## hexagonal Zr₂CSb (P6₃/mmc)
r²SCAN results
heat of formation: -0.91 eV/atom